First-principles data

At the rev-vdW-DF2 level, hexagonal Cs1 Sb1 (space group P63/mmc) (remark: doubtful: it includes the strain energy of another functional's geometry) shows a structural energy difference relative to the P212121 form of 1049 meV per atom. At the LDA level, hexagonal O2 Si1 (space group P6222) (remark: doubtful: it includes the strain energy of another functional's geometry) shows a structural energy difference relative to the P212121 form of 1.32 meV per atom.